First-principles data

HSE06-D3(BJ)//r²SCAN+rVV10 gives the reaction O-H* + Si3H8 → O-SiH(SiH3)2* + H2 on amorphous Si$_2$N$_2$O with surface coverages of 1.7 nm⁻² for NH$_2$, 3.4 nm⁻² for OH and 3.4 nm⁻² for NH (supercell area of 1.18 nm²) (remark: not checked against measurements; its edge-sharing tetrahedra may be unusually reactive; one patch of a glass that a learned potential made; the slab has a lower form) a reaction energy from the separated reactants to the adsorbed products of -1.11 eV and a reaction energy from the separated reactants to the separated products of -1.13 eV. optB88-vdW//rev-vdW-DF2 gives the reaction CH2C* → CH2* + C* on Si-terminated ZrSi2(021) (axes c < a < b) (remark: not checked against measurements) a reaction energy with each species adsorbed separately of -0.37 eV. r²SCAN+rVV10//rev-vdW-DF2 gives splitting of Ti(C$_2$H$_4$)Cl$_3$* into TiCl$_3$* and C$_2$H$_4$* on Al-terminated γ-TiAl(110) (remark: this method puts whole depositions too far uphill; the energy of spin polarization is rev-vdW-DF2's; the slab's lower magnetic state isn't used) a reaction energy with each species adsorbed separately of 0.56 eV. rev-vdW-DF2//r²SCAN+rVV10 gives the etch step (*Ge)(*GeH)(*Si)SiH + H2O2(g) → (*Ge)(*GeH)SiH(OH) + *Si(OH) (H2O2 breaking the Si-Si back bond) on Si0.5Ge0.5(100)-(2×1), with one H on each dimer atom (at the Si that starts bonded to H at 1.49, Si at 2.36, Ge at 2.40 and Ge at 2.45 Å, whose 2.36 Å bond breaks, 1.22 nm² cell) (remark: not checked against measurements; one random arrangement of the alloy) a reaction energy from separated reactants to product of -3.98 eV. optB88-vdW//rev-vdW-DF2 gives the surface reaction cyclo[CH(O)CH$_2$CH$_2$CHCHCH](ads) → chd(ads) + O(ads) on Ru(10$\bar{1}$5) (chd: 1,3-cyclohexadiene) (remark: not checked against measurements) a reaction energy with each species adsorbed separately of -1.29 eV. rev-vdW-DF2 gives the NH$_3$(a) → NH$_2$(a) + H(a) step on the C49-TiSi$_2$(021) slab terminated by Si (bulk cell with a < c < b) (remark: not checked against measurements) a reaction energy with each species adsorbed separately of -1.04 eV. optB88-vdW//r²SCAN+rVV10 predicts that the reaction Ru(chd)(CO)3 → Ru(chd)(CO)2* + CO (Ru(chd)(CO)3 = tricarbonyl(1,3-cyclohexadiene)ruthenium) on O-terminated TiN(111) with 1 ML O on the sites of the next N layer and H on 1/3 of the O atoms (supercell area of 0.93 nm²) (remark: not checked against measurements) has a reaction energy from the separated reactants to the adsorbed products of 0.10 eV, a reaction energy from the separated reactants to the separated products of 0.44 eV and an energy required to desorb the gaseous product of 0.34 eV. rev-vdW-DF2 predicts that Al(N(CH$_3$)$_2$)F$_2$* → AlF$_2$* + N(CH$_3$)$_2$* on the Al-terminated Al$_3$Ta(110) surface (remark: this method puts whole depositions too far uphill) has a reaction energy with each species adsorbed separately of 0.73 eV.